- am-InGaZnO4, Ga atom (bonded to 4 O; 3.27 Å from the defect) at interstitial H (charge +1; as a hydroxyl; nearest metals Ga at 2.5 Å, In at 2.6 Å, In at 2.8 Å, Zn at 2.8 Å and Ga at 2.8 Å): DFT-r2SCAN (remark: such values missed their lab check; a learned potential made the glass) quadrupole coupling C_Q of ⁷¹Ga -12.9 MHz, field-gradient asymmetry η 0.26
- am-Ga2O3, Ga atom (with a share of the trapped electrons; neighbours O at 1.87, 1.91 and 1.95 Å; nearest metal Ga at 2.52 Å; 1.26 Å from the defect) at an O vacancy (charge 0; the missing O was bonded to 3 Ga; nearest metals Ga at 1.3 Å, Ga at 1.7 Å, Ga at 2.4 Å, Ga at 3.3 Å and Ga at 3.7 Å): LAK on r²SCAN geometries (remark: such values missed their lab check; a learned potential made the glass; the sign means little, as η is near 1) quadrupole coupling C_Q of ⁷¹Ga 25.4 MHz, field-gradient asymmetry η 0.99
- indium gallium oxide (amorphous, 1 In per 2 Ga), Ga atom (bonded to 6 O at 1.90 to 2.33 Å), pristine, quenched model 2: DFT-r2SCAN (remark: such values missed their lab check; a learned potential made the glass) quadrupole coupling C_Q of ⁷¹Ga 30.6 MHz, field-gradient asymmetry η 0.23
- amorphous In-Ga-Zn oxide (In:Ga:Zn = 3:2:1), Ga atom (bonded to 5 O; to 4 O without the defect; 2.62 Å from the defect) at interstitial H (charge -1; as a hydroxyl; nearest metals Zn at 2.6 Å, Ga at 2.6 Å, In at 2.8 Å, Ga at 2.9 Å and Zn at 3.3 Å): HSE06 on r²SCAN geometries (remark: such values missed their lab check; a learned potential made the glass; metals trap two of the electrons, and in HSE06 such forms are almost never as stable as charge +1; includes a lasting rearrangement of the glass) quadrupole coupling C_Q of ⁷¹Ga 10.3 MHz
- amorphous In-Ga-Zn oxide (In:Ga:Zn = 1:2:1), Ga atom (bonded to 4 O; 3.81 Å from the defect) at interstitial H (charge -1; as H on metal; nearest metals In at 1.8 Å, In at 2.6 Å, In at 3.2 Å, In at 3.4 Å and Ga at 3.4 Å): HSE06 on r²SCAN geometries (remark: such values missed their lab check; a learned potential made the glass; usually not the lowest form at this charge) quadrupole coupling C_Q of ⁷¹Ga 12.6 MHz
- amorphous In-Ga-Zn-O (In:Ga:Zn = 2:1:1), Ga atom (bonded to 5 O; 3.88 Å from the defect) at an O vacancy holding one H (charge -1; as H on metal; the missing O was bonded to 1 In, 1 Ga and 2 Zn; nearest metals In at 1.8 Å, Zn at 2.0 Å, Zn at 2.3 Å, Ga at 2.7 Å and Ga at 3.5 Å): DFT-r2SCAN (remark: such values missed their lab check; a learned potential made the glass; it may ionize in a larger cell; metals trap two of the electrons, and in HSE06 such forms are almost never as stable as charge +1) quadrupole coupling C_Q of ⁷¹Ga -13.4 MHz, field-gradient asymmetry η 0.72
- amorphous In-Ga-Zn-O (In:Ga:Zn = 1:4:1), Ga atom (bonded to 5 O; to 4 O without the defect; 3.40 Å from the defect) at interstitial H (charge -1; as H on metal; nearest metals Ga at 1.6 Å, Ga at 2.5 Å, In at 2.7 Å, Ga at 2.9 Å and Ga at 3.4 Å): DFT-r2SCAN (remark: such values missed their lab check; a learned potential made the glass; usually not the lowest form at this charge) quadrupole coupling C_Q of ⁷¹Ga 12.2 MHz, field-gradient asymmetry η 0.75
- amorphous In-Ga-Zn-O (In:Ga:Zn = 2:3:1), Ga atom (bonded to 4 O at 1.84 to 2.00 Å), pristine, quenched model 1: LAK on r²SCAN geometries (remark: such values missed their lab check; a learned potential made the glass; the sign means little, as η is near 1) quadrupole coupling C_Q of ⁷¹Ga -18.1 MHz
- amorphous Ga-Zn oxide (Ga:Zn = 2:1), Ga atom (bonded to 4 O at 1.80 to 1.88 Å), defect-free, quenched sample 1: r²SCAN with semicore states (remark: such values missed their lab check; a learned potential made the glass) quadrupole coupling C_Q of ⁷¹Ga 16.7 MHz
- amorphous In-Ga-Zn-O (In:Ga:Zn = 1:3:2), Ga atom (bonded to 4 O; 3.38 Å from the defect) at interstitial H (charge +1; as a hydroxyl; nearest metals Ga at 2.4 Å, Zn at 2.5 Å, Ga at 2.9 Å, In at 3.0 Å and In at 3.0 Å): HSE06 on r²SCAN geometries (remark: such values missed their lab check; a learned potential made the glass) quadrupole coupling C_Q of ⁷¹Ga -13.0 MHz